First-principles data

tetragonal Ca1 Ga4 Pt3 (P4/mmm) / DFT-PBEsol / C33 164.9 GPa / C44 27.39 GPa / Poisson's ratio (Voigt–Reuss–Hill average) 0.419 / polycrystalline longitudinal elastic wave velocity v_l 3.751 km s⁻¹ / polycrystalline shear wave velocity 1.401 km s⁻¹ / Debye temperature from elastic constants 179.9 K